Simulation summary

At the r2SCAN level, orthorhombic La3Rh2Si3 (Cmcm, no. 63) shows a per-atom electron population of the occupied Si(3p) states of 2.8 and an occupied Si 3p band centre relative to EF of -2.56 eV.